Computed values

| compound | symmetry | functional | optical constant k of the film at 248 nm | refractive index n of the film at 248 nm |
|---|---|---|---|---|
| ScSbSe2 | R-3m | r²SCAN+rVV10, with independent particles | 1.84 | 1.81 |
| LiBC | P63/mmc | r²SCAN with the gap of HSE06, with independent particles | 1.26 | 1.96 |
| Y3Pd2Si3 | Cmcm | r²SCAN, with independent particles | 2.08 | 2.09 |
| Cu4FeGe2S7 | C2 | r²SCAN with the gap of HSE06, with independent particles | 1.11 | 2.73 |
| Hf2Sb3Te | Pnnm | r²SCAN+rVV10, with independent particles | 3.00 | 2.15 |
| Sc6Ir2O | Fm-3m | r²SCAN, with independent particles | 2.13 | 1.73 |
| Ta4FeGe | P4/mcc | r²SCAN, with independent particles | 2.52 | 2.47 |
| cubic antiperovskite Ba3SnO | - | r²SCAN+rVV10, with independent particles | 1.95 | 1.26 |
| FeTiO3 | P-1 | r²SCAN+U with the gap of HSE06, with independent particles | 0.78 | 2.49 |
| IrIn5 | Pmma | r²SCAN, with independent particles | 2.59 | 1.10 |
| CaCrO3 | Pnma | r²SCAN with the gap of HSE06, with independent particles | 0.94 | 2.63 |
| Mg3RuO6 | R-3 | r²SCAN, with independent particles | 0.32 | 1.93 |
| AgCuHgSiS4 | I-4 | r²SCAN+rVV10 with the gap of HSE06, with independent particles | 1.29 | 3.06 |
| TmCu4Ag | F-43m | r²SCAN, with independent particles | 1.95 | 1.45 |
| Th4SbTe3 | P4/mmm | r²SCAN+rVV10, with independent particles | 2.43 | 2.49 |
| AgBiTe2 | R-3m | r²SCAN+rVV10, with independent particles | 1.64 | 0.51 |
| ScHf3N4 | Pm-3m | r²SCAN, with independent particles | 0.69 | 2.55 |
| YPb2 | I41/amd | r²SCAN, with independent particles | 2.62 | 1.48 |
| In7Ge2 | P-31m | r²SCAN, with independent particles | 2.64 | 0.24 |
| Ba2AgTeO6 | I4/m | r²SCAN with the gap of HSE06, with independent particles | 0.38 | 2.02 |
| alpha-Sr2CrO4 | I4/mmm | r²SCAN, with independent particles | 0.64 | 1.86 |
| Sc5Zr5Ga6 | Amm2 | r²SCAN, with independent particles | 1.74 | 2.26 |
| Sc5Al3 | C2/m | r²SCAN, with independent particles | 1.46 | 2.13 |
| RuTaO4 | I41md | r²SCAN, with independent particles | 0.76 | 2.31 |